Simulation summary

At the ωB97X-D3(BJ) level, gaseous Sn(nBu)Cl3⁻ (doublet, anion of: butyltrichlorotin) shows a largest ∠Cl–Sn–Cl of 152 °.